Computed values

We ran HSEsol+SOC on the intermetallic ThNiPb (110) surface (F-43m) (film 9.3 angstroms in thickness) and found that its calculated energy band gap is 0.24 eV. When the Y2SSeH2 (11-20) surface (P-3m1) (film 3.8 angstroms in thickness) is calculated with r2SCAN meta-GGA, the conduction band minimum below the vacuum level is 4.18 eV. We ran DFT (PBEsol) on Ta at the In position in CuAl2-type AgIn2 (substituted fraction x = 1/16) and found that its electronic density of states near the Fermi level (within about 0.4 eV) is 0.454 states/eV per atom. When Mo at the Ta position in wolframite-type scandium tantalate (substituted fraction x = 1/4) is calculated with r2SCAN meta-GGA (remark: doubtful), the maximum atom-resolved spin moment is 0.569 μB.